DFT results

Q: What does a mean-field microkinetic model on optB88-vdW//rev-vdW-DF2 (worse than guessing on published processes) give for thermal ALD of RuSi on Ru/Si-terminated CsCl-type RuSi(110) from Ru(C6H6)(chd), then Si2H6 (doses: 10 Pa for 2 s then 100 Pa for 10 s, with 5 s purges, chd: 1,3-cyclohexadiene) (remark: this model missed its lab check; growth from the precursor alone may be false; the model has no sink for the precursor's carbon, so any that stays limits growth; no growth of RuSi, with solid SiC favoured; that may be false, as this functional puts deposition too far uphill)?
A: The net Ru growth per cycle (100 °C) is 0.00 atoms/nm², the net Si growth per cycle (100 °C) is 0.00 atoms/nm², the net Ru growth per cycle (200 °C) is 0.00 atoms/nm² and the net Si growth per cycle (200 °C) is 0.00 atoms/nm².

Task: estimate the r2SCAN+rVV10 result for polar orthorhombic (Pca21) HfO2 with Ce on 6.25% of the cation sites (clamped to the polar phase's (111) plane at -3% biaxial strain, in its own lowest orientation, one quasi-random Hf30Ce2O64 cell).
Answer: mean Bader charge of Ce 2.41 e, mean Bader charge of Hf 2.72 e and mean Bader charge of O -1.35 e

Task: estimate the GGA-PBEsol result for N at the (112̄2)[11̄00] symmetric tilt grain boundary of hcp Ru (solute coverage of one atom per 0.95 nm²) (remark: only its sign in r2SCAN was checked against measurements).
Answer: Rice-Wang change in the work of separation per solute atom (negative if embrittling) (solute at its most stable site on either fracture surface) -2.13 eV

Q: What does r2SCAN+rVV10 give for SiMe3(NHSiMe3) adsorbed on bare NiSi(010), in the setting Pnma, whose b is the shortest axis (intact molecule, surface coverage 0.44 nm^-2) (remark: the thin slab distorts; the surface is metastable, as it has a lower form; at best metastable, as a reacted form is lower in r2SCAN+rVV10)?
A: The deformation energy of the surface is 0.18 eV, the deformation energy of the adsorbate is 0.85 eV, the interaction energy of the deformed adsorbate and surface is -1.97 eV and the nonlocal dispersion term of the adsorption energy is -0.77 eV.

Q: What does r2SCAN+rVV10 give for C on Mo's site in 2H-MoTe2 in P63/mmc (remark: this charge state isn't settled)?
A: The distance from the C atom to its nearest neighbour, Mo (charge +1) is 1.96 Å, the displacement of the C atom from the lattice site (charge +1) is 2.73 Å, the distance from the C atom to its nearest neighbour, Mo (charge 0) is 1.96 Å, the displacement of the C atom from the lattice site (charge 0) is 2.69 Å, the distance from the C atom to its nearest neighbour, Mo (charge -1) is 1.96 Å and the displacement of the C atom from the lattice site (charge -1) is 2.65 Å.

Q: What does GGA-PBEsol give for Hf₀.₅Zr₀.₅O₂:Nb,N (antipolar Pbca, Nb = 6.25% of cations, N = 3.12% of anions) (zero pressure, one Hf₁₅Zr₁₅Nb₂O₆₂N₂ SQS) (remark: not checked against measurements)?
A: The shortest edge of the pseudocubic cell is 4.999 Å, the middle edge of the pseudocubic cell is 5.055 Å and the longest edge of the pseudocubic cell is 5.226 Å.

Task: estimate the rev-vdW-DF2 result for a 3-atom Cu cluster on monolayer WS2 (lowest form found, unreacted with the surface) (remark: the same calculation in r2SCAN+rVV10 missed its lab check).
Answer: binding energy per atom against isolated adatoms (positive if bound) 0.71 eV, energy to detach one atom as an isolated adatom 1.00 eV, energy per atom relative to the bulk metal 1.77 eV and binding energy per atom against free atoms (positive if bound) 1.83 eV

Task: estimate the r²SCAN result for the coherent twin interface on the (111) plane in copper in Fm3̄m (biaxially compressed by 2% in the plane) (remark: rough).
Answer: expansion normal to the fault 0.00 Å

Task: estimate the r2SCAN-D4//ωB97X-D3(BJ) result for the dissociative attachment process e + NiFCl → F + NiCl⁻ in the gas phase (remark: not checked against measurements; a ground state's spin is unsure).
Answer: thermochemical threshold energy at 0 K 3.47 eV

Task: estimate the scalar-relativistic LDA result for an isolated Ni⁰–Sr⁰ atom pair (lowest electronic state found, classical scattering, repulsive part of the potential, vs. center-of-mass energy) (remark: not checked against measurements).
Answer: momentum-transfer cross section (at 100 eV) 3.64 Å², momentum-transfer cross section (at 300 eV) 2.35 Å², momentum-transfer cross section (at 1000 eV) 1.35 Å² and momentum-transfer cross section (at 3000 eV) 0.701 Å²

Q: What does r2SCAN+rVV10 give for cubic zinc-blende Ga₀.₇₅Sc₀.₂₅N with 2.08% of the cations substituted by Gd (zero pressure, one Ga₃₅Sc₁₂GdN₄₈ SQS) (remark: not checked against measurements)?
A: The energy relative to the wurtzite phase is 58.7 meV per formula unit.

Q: What does r2SCAN + a Boltzmann size-effect model give for L21 MgNi₂Sn (J ∥ [11̄0] on (110), single crystal, Fuchs-Sondheimer-type diffuse surfaces with p = 0) (remark: not checked against measurements; its bulk resistivity comes from a calculation that missed its lab check)?
A: The thin-film resistivity at 295 K (5 nm thick) is 15.5 μΩ cm, the thin-film resistivity at 295 K (10 nm thick) is 12.0 μΩ cm and the thin-film resistivity at 295 K (20 nm thick) is 10.2 μΩ cm.

Q: What does RPBE on rescaled r2SCAN geometries give for an isolated 1.12 nm thick (112) slab of tantalum monoarsenide in I4₁md ([111̄] transport at 300 K, 10 atomic planes, top and bottom surfaces differ, upper one terminated by Ta) (remark: not checked against measurements; functionals differ widely on its moments)?
A: The ballistic conductance per width (Fermi level shifted by -0.2 eV) is 1.38 G₀/nm, the ballistic conductance per width (Fermi level shifted by -0.1 eV) is 2.11 G₀/nm, the ballistic conductance per width (Fermi level shifted by +0.1 eV) is 2.61 G₀/nm and the ballistic conductance per width (Fermi level shifted by +0.2 eV) is 2.87 G₀/nm.

Task: estimate the r2SCAN with HSE06 band edges result for Fe on Ge's site in diamond-cubic Ge in Fd-3m (remark: a further charge may be stable; this method missed its lab check).
Answer: highest stable charge 0.00 e

Task: estimate the PBEsol on HSE06 geometries result for an O monovacancy paired with a C-for-O substitution in baddeleyite (zirconium(IV) oxide) (charge +1, spin 1/2, on the O site with 4 Zr at a mean 2.21 Å and the O site with 3 Zr at a mean 2.09 Å, about C1 symmetry, nucleus: Zr with 6 O at 2.06 to 2.32 Å and 1 C at 2.39 Å, 2.39 Å from the atom with the most spin) (remark: this charge is never the stable one; the isotropic part lacks core polarization).
Answer: axial ⁹¹Zr hyperfine coupling b (A∥ = a + 2b) -5.55 MHz

Q: What does r²SCAN give for interstitial O at the coincidence interface of tetragonal MoSi2(110) with N-terminated wurtzite AlN(000-1) (energetically preferred interstitial site, solute coverage of one atom per 0.71 nm², surface unit cells matched 4:9, relative rotation 0.1°, -2.8% and -3.1% strain on AlN) (remark: not checked against measurements; an idealized interface, with no sites tried inside the AlN)?
A: The segregation energy from an interstitial site in bulk MoSi2 (negative if bound) is -4.64 eV.